| Formula | Space group | Case | Functional | Remark | Result |
|---|---|---|---|---|---|
| N adsorbed on Al-terminated Al₃Ta(110) | - | most favorable site of the most weakly adsorbed atom at a surface coverage of 4.3 N atoms per nm² (3 per supercell), the rest left on the surface | rev-vdW-DF2 | - | vibrational frequency of N in the fixed host (lowest of three modes) 403 cm⁻¹; vibrational frequency of N in the fixed host (middle of three modes) 512 cm⁻¹; vibrational frequency of N in the fixed host (highest of three modes) 597 cm⁻¹ |
| glassy TiO₂ | - | one triplet O2 molecule, at one cell's bottleneck, in a ring of 5 Ti and 5 O atoms, centred 1.63 Å from the nearest atom of the undisturbed glass, closest contact O to O 2.26 Å, at the transition state | r2SCAN+rVV10 | a learned potential made the glass; bonds of the glass change; the search can miss sites where the gas takes an electron or reacts | harmonic wavenumber of the guest with the glass held still (highest mode) 1380 cm-1; harmonic wavenumber of the guest with the glass held still (2nd highest mode) 360 cm-1; harmonic wavenumber of the guest with the glass held still (3rd highest mode) 270 cm-1; harmonic wavenumber of the guest with the glass held still (4th highest mode) 250 cm-1; harmonic wavenumber of the guest with the glass held still (5th highest mode) 220 cm-1 |
| N diffusion along the coincidence interface of Ru(0001) with Si-terminated 3C-SiC(111) | - | near-coincidence 4:3 cell, rotated through 30°, SiC layer under 1.4% and 1.4% in-plane strain | PBEsol | the same calculation in r2SCAN missed its lab check; an idealized interface | activation energy including any defect formation (along [2-1-10]) 1.66 eV; activation energy including any defect formation (along [01-10]) 1.66 eV; activation energy in the easiest direction minus the bulk's 0.59 eV; activation energy in the easiest direction minus the bulk's, plus the segregation energy -1.06 eV |
| gaseous InMe2(SMe) | - | name: (methanethiolato)dimethylindium | binary-encounter-Bethe (BEB) theory on G0W0 levels//ωB97X-D3(BJ) | not checked against measurements | electron-impact ionization rate coefficient (Maxwellian electrons, kT = 2 eV) 8.1e-16 m³/s; electron-impact ionization rate coefficient (Maxwellian electrons, kT = 3 eV) 5.5e-15 m³/s; electron-impact ionization rate coefficient (Maxwellian electrons, kT = 5 eV) 3.1e-14 m³/s; electron-impact ionization rate coefficient (Maxwellian electrons, kT = 10 eV) 1.4e-13 m³/s |
| Ruddlesden-Popper Ca5Zr4O13 | - | stress-free, space group Cmc21, the ideal Ruddlesden-Popper cell's axes a ≤ b, single domain at 0 K and fixed strain | PBEsol | not checked against measurements | permittivity between fields of ±1 MV/cm (along c) 30.7; polarization induced by 1 MV/cm (along c) 2.63 μC/cm²; energy density stored at 1 MV/cm (along c) 1.31 J/cm³ |
| HfO₂ in the monoclinic P21/c phase with cation-site fractions of 3.12% Al and 3.12% Sc and a compensating O-site vacancy fraction of 1.56% | - | σ = 0, single SQS configuration, Hf₃₀AlScO₆₃ | r2SCAN | not checked against measurements | mean optical permittivity 4.49 |
| HfO2 | Pca21 | Si on Hf's site next to interstitial O, charge +2, at a 3-fold site of O, C1 symmetry, atom: the defect's Si, with 5 O as neighbours | r2SCAN | - | single-atom (Einstein) wavenumber (stiffest axis, with all other atoms held) 661 cm-1; single-atom (Einstein) wavenumber (middle axis, with all other atoms held) 613 cm-1; single-atom (Einstein) wavenumber (softest axis, with all other atoms held) 494 cm-1 |
| V_O near the a-HfO₂/a-SiO₂ interface | - | 1.3 Å into the amorphous HfO2 from interface 2, total charge 0, reaction: the O vacancy + H2 → 2 H on its cations | HSE06 | one path at one site in one model; not checked against measurements | energy of the initial state relative to the neutral site alone and H2 in the gas 1.50 eV; energy of the transition state relative to the neutral site alone and H2 in the gas 1.66 eV; energy of the final state relative to the neutral site alone and H2 in the gas -0.69 eV |
| pristine α-Al₂O₃(0001) | - | O atom (bonded to C, and to Al of the surface; O-C 1.17 Å, O-surface Al 2.05 Å; one of 2 alike) of intact adsorbed dicobalt hexacarbonyl tert-butylacetylene, 0.73 nm⁻² coverage | r2SCAN ΔSCF on r2SCAN+rVV10 geometries | its lab check passed, but had no case like this; a bond of the surface opens; less sure, as electrons probably drifted into a level that the hole pulls down | core-level O 1s binding energy (from the vacuum level of the adsorbate-free surface, calibrated to one measured line) 539.74 eV; core-level O 1s binding-energy shift (relative to the substrate's own line) 4.40 eV; final-state (screening) part of the O 1s shift (relative to the substrate's own line) -0.29 eV |
| gaseous BMe(tBu) | - | name: (tert-butyl)(methyl)boron | ωB97M-V//ωB97X-D3(BJ) | not checked against measurements | adiabatic electron affinity 0.14 eV |
| Si₂₈B₆P₄O₇₅ glass (a borophosphosilicate with Si, B and P in the atomic proportions 14:3:2) | - | reaction Si-O + CH3OH → Si-OCH3 + H-O of one molecule with one Si-O bond, lowest value found among bonds of this type | PBE0-D3(BJ) on r2SCAN+rVV10 geometries | barely checked against measurements; the glass is a bond-switching model; probably about 0.2 eV too low, to judge by coupled cluster on molecules; includes a lasting rearrangement of the glass; a higher saddle may lie on the way | transition-state energy (relative to the free gas and the empty glass) 0.11 eV |
| amorphous In-Ga-Zn oxide (In:Ga:Zn = 10:1:1) | - | In atom (with a share of the trapped electrons; neighbours O at 2.16, 2.18 and 2.19 Å; nearest metal In at 3.20 Å; 1.82 Å from the defect) at an O vacancy (charge 0; the missing O was bonded to 4 In; nearest metals In at 1.8 Å, In at 2.0 Å, In at 2.4 Å, In at 2.7 Å and In at 3.9 Å) | r2SCAN | a learned potential made the glass | gain of s electrons in the atom's sphere (relative to the same atom without the defect) 0.17 |
| bare wurtzite ZnO(101̄0) surface | - | Si atom (in Cl3Si; bonded to 3 Cl, and to O of the surface) of the adsorbed product of the step Si2Cl6 → SiCl3* + SiCl3* (SiCl3 = trichlorosilyl), 0.75 nm⁻² coverage | PBEsol ΔSCF on r2SCAN+rVV10 geometries | not checked against measurements; the product may have lower forms | core-level Si 2p3/2 binding-energy shift (relative to Si bonded to 3 Cl and Si in gaseous Si2Cl6) -0.66 eV |
| H-terminated Si(110) (apart from the reaction site) | - | band of the Ge-H stretch of GeH bonded to three Si (one mode per cell) at the reacting site before the step Cl* + H* → HCl(g) (at two top atoms that face each other across a trough (Ge-Cl and Ge-H)), cell area 1.3 nm² | PBEsol | not checked against measurements | infrared intensity (per cell, field normal to the surface) 6.5 km/mol |
| CuAu-ordered Ga₀.₅Al₀.₅As | P4̄m2, no. 115 | Ni substitutional on Ga (Ni_Ga), ordered structure, atoms exchanged with the bulk elements | rev-vdW-DF2 with HSE06 band edges | not checked against measurements | formation energy with Fermi level in mid gap 1.64 eV; most stable charge with Fermi level in mid gap -1 e |
| gaseous PCl2(SMe) | - | name: dichloro(methanethiolato)phosphine | binary-encounter-Bethe (BEB) theory on G0W0 levels//ωB97X-D3(BJ) | not checked against measurements | total electron-impact ionization cross section at 10 eV 0.0194 Å²; total electron-impact ionization cross section at 12 eV 0.765 Å²; total electron-impact ionization cross section at 15 eV 2.94 Å²; total electron-impact ionization cross section at 20 eV 7.14 Å²; total electron-impact ionization cross section at 30 eV 12.7 Å²; total electron-impact ionization cross section at 50 eV 16.8 Å² |
| reaction Ir(cod)(Cp)* → Ir(cyclo[CCH2CH2CHCHCH2CH2CH])(Cp)* + H* on Ir(211) precovered with 1.6 (Cp) per nm² | - | 1.82 nm² cell, cod: 1,5-cyclooctadiene | harmonic transition-state theory on RPBE//rev-vdW-DF2 | the barrier may be far too high, as the path may not begin at the reactant's lowest pose; any barrier to entering the layer is left out; may be too fast, as any rise to the separated fragments isn't counted | log10 of the reaction probability per collision from the gas (300 °C, if the layer doesn't block it) -14.7 |
| beta-silicon carbide | - | S at an interstitial site (Sᵢ), in the lowest-energy configuration along its migration path | r2SCAN | depends on the cell's size; not checked against measurements | relaxation volume (charge 0) 18.5 Å³ |
| amorphous In-Zn-O with In:Zn = 2:1 | - | In atom (neighbours O at 2.08, 2.15, 2.19, 2.25 and 2.61 Å; H at 1.82 Å; nearest metal In at 3.04 Å; 1.82 Å from the defect) at interstitial H (charge -1; as H on metal; nearest metals In at 1.8 Å, In at 1.9 Å, Zn at 2.6 Å, In at 3.2 Å and Zn at 3.5 Å) | LAK on r2SCAN geometries | such values missed their lab check, which had only other elements; a learned potential made the glass; usually not the lowest form at this charge | quadrupole coupling C_Q of ¹¹⁵In 315 MHz; field-gradient asymmetry η 0.17 |
| the reaction SiBr2CH3* → CH3* + SiBr2* on Si-terminated hexagonal MoSi2(10-11) | - | - | r2SCAN+rVV10//rev-vdW-DF2 | not checked against measurements | reaction energy (each species adsorbed separately) -0.49 eV |
| aqueous [Ti(C2H6O7P2)(H2O)4]⁺ | - | octahedral, doublet, ligand bound by 2 phosphoryl O, protonated at alcohol O and phosphoryl O ×2; ligand, in any protonation state: 1-hydroxyethane-1,1-diphosphonate | B3LYP-D4/C-PCM with no outer waters | - | shortest bond length from Ti to the ligand's phosphoryl O 1.913 Å; longest bond length from Ti to the ligand's phosphoryl O 2.034 Å; shortest bond length from Ti to water 2.081 Å; longest bond length from Ti to water 2.137 Å |
| amorphous In-Zn-O with In:Zn = 1:5 | - | O atom (of a hydroxyl; neighbours Zn at 1.99 Å (which has 5 O), Zn at 2.03 Å (4 O), Zn at 2.15 Å (5 O); H at 0.967 Å; 0.97 Å from the defect) at interstitial H (charge +1; as a hydroxyl; nearest metals Zn at 2.2 Å, Zn at 2.3 Å, Zn at 2.5 Å, Zn at 2.8 Å and Zn at 2.9 Å) | r2SCAN | such values missed their lab check; a learned potential made the glass | quadrupole coupling C_Q of ¹⁷O -7.12 MHz; field-gradient asymmetry η 0.15 |
| Mo (molybdenum) | Im3̄m, no. 229 | randomly distributed Ru_Mo substitutional defects, 12.0 defects per 100 lattice sites, static lattice, directionally averaged | LDA + Kubo-Greenwood on PBEsol geometries | - | residual resistivity 24.6 μΩ cm; residual resistivity per defect concentration 2.1 μΩ cm per % of sites |
| bare (100) surface of TiN | - | ordered monolayer of the phosphonic acid C11H26NO3P (R-PO(OH)2 → RPO3H* + ½ H2, R = 11-aminoundecyl), grafting density 3.2 molecules/nm², 2 per simulation cell | BEEF-vdW on rev-vdW-DF2 geometries | this kind of calculation missed its lab check; such changes were mostly too negative | change in work function on coating -0.22 eV |
| gas-phase abstraction pathway from AlH(CH₃)₂ + Br to AlH(CH₂)(CH₃) + HBr | - | - | ωB97X-D3(BJ) | - | Hirshfeld charge on the Al in the first product 0.52 e; Br-H distance (new bond in the second product) 1.42 Å; Br-H Mayer bond order (new bond in the second product) 0.99; Hirshfeld charge on the Br in the second product -0.10 e |
| zinc-blende gallium arsenide | F4̄3m, no. 216 | C substitutional on As next to As on the Ga site (C_As–As_Ga), lowest-energy structure taken separately for each charge | HSE06 | - | lowest principal value of the elastic dipole (positive if it expands the crystal) (charge +1, Fermi level at the valence band top) -11.9 eV; middle principal value of the elastic dipole (positive if it expands the crystal) (charge +1, Fermi level at the valence band top) -11.0 eV; highest principal value of the elastic dipole (positive if it expands the crystal) (charge +1, Fermi level at the valence band top) -11.0 eV |
| calcium interstitial in amorphous hydrogenated silicon, 10 at.% hydrogen | - | charge +1, Fermi level at the gap centre, ⟨lowest-energy site⟩ averaged over the simulation cells | HSE06 on r2SCAN geometries | not checked against measurements; a learned potential made the glass; the glass settled further in some cells; charge or spin leaves the guest in some cells | solution energy (against a free Ca atom) -2.91 eV |
| the gas-phase ion-pair formation e⁻ + HfF(NMe2)3 → HfF(NMe2)2⁻ + NMe2⁺ (rearranged) + e⁻ | - | - | ωB97M-V//ωB97X-D3(BJ) | not checked against measurements | thermochemical threshold energy at 0 K 9.51 eV |
| reaction AlH3(N(CH3)3)* → AlH2(N(CH3)3)* + H* on Ru(0001) precovered with 3.1 Me-amd per nm² | - | 1.59 nm² cell, Me-amd: N,N'-dimethylacetamidinate | RPBE//rev-vdW-DF2 | the clean surface's cell may differ in width | energy of the transition state less that on the clean surface, both relative to the gas 3.43 eV |
| cubic scandium oxide | - | H at an interstitial site next to an Al substitutional on Sc (Hᵢ–Al_Sc), q = +1, Sc site (6 × O, 2.12 Å) | r2SCAN | - | Bader charge of O (one atom 2.8 Å from the defect's centre) -1.40 e; Bader charge of Sc (one atom 2.8 Å from the defect's centre) 2.07 e; Bader charge of O (one atom 3.0 Å from the defect's centre) -1.47 e; Bader charge of Sc (one atom 3.0 Å from the defect's centre) 2.05 e; Bader charge of Sc (mean over 2 atoms 3.1 Å from the defect's centre) 2.08 e; Bader charge of O (one atom 3.2 Å from the defect's centre) -1.39 e |
| one In atom on free-standing graphene with a single C vacancy, at 6% biaxial tension | - | - | rev-vdW-DF2 on r2SCAN+rVV10 geometries | the same calculation in r2SCAN+rVV10 missed its lab check | energy relative to an adatom on the pristine sheet (at its deepest site) -2.28 eV; energy relative to an adatom on the pristine sheet (at the transition state for passing through) -1.74 eV |
| amorphous InGaZnO4 with 6.9 OH per nm² | - | band of the Si-N stretch of N bonded to two C and Si (mixed with the symmetric N-C stretch of CH3 bonded to N; one mode per cell) at the reacting site before the step O-H* + O-SiMe2(NMe2)* → (O)2SiMe2* + HNMe2 (earlier: SiMe2(NMe2)2 binds at O-H and loses NMe2 as HNMe2), 1.2 nm² cell | rev-vdW-DF2 | not checked against measurements; one small patch, and a learned potential made the glass | infrared intensity (per cell, field normal to the surface) 19 km/mol |